Calculated properties

r²SCAN+U run on BiVO3 (space group P21/c) (remark: without LO-TO splitting) finished: highest zone-center phonon = 630 cm⁻¹